| crystal | space group | theory | result |
|---|---|---|---|
| Hf₄Co₇Si₆ | Im3̄m, #229 | r²SCAN | permittivity at 633 nm (ε1) 2.9; permittivity at 633 nm (ε2) 29 |
| Ca₂AuGeSi₂ | Fmmm, #69 | r²SCAN | states at Fermi level with spin-orbit coupling 0.12 per eV per atom |
| C₄H₁₂O₁₄P₂Zn | P1̄, #2 | r2SCAN+rVV10 | mean Bader basin volume (Zn) 8.6 Å³; mean Bader basin volume (H) 2.9 Å³; mean Bader basin volume (C) 6.0 Å³; mean Bader basin volume (P) 2.9 Å³; mean Bader basin volume (O) 16.0 Å³ |
| Sc₃P₂S | Immm, #71 | r²SCAN | volume 18.4 Å³ per atom |
| GeV4Se4S4 | F-43m | r2SCAN + SOC | magnetic anisotropy constant -0.38 MJ/m³; magnetic anisotropy energy -0.15 meV per magnetic atom; spin magnetisation 0.34 T |
| AuAsSe | P2₁/c, #14 | r2SCAN+rVV10 | calculated band gap 0.13 eV |
| Ti₂CuGa₂ | P4/mbm, #127 | r²SCAN | elastic constant (C11) 216 GPa; elastic constant (C12) 96.3 GPa; elastic constant (C13) 87.0 GPa; elastic constant (C33) 206 GPa; elastic constant (C44) 114 GPa; elastic constant (C66) 93.4 GPa |
| LaCrO₃ (lanthanum chromium oxide) | Imma, #74 | r2SCAN+U shifted to the HSE06 gap | refractive index at long wavelengths 2.17; electronic permittivity 4.72; refractive index at 589 nm 2.22; birefringence at long wavelengths 0.037; birefringence at 589 nm 0.038; Abbe number 35 |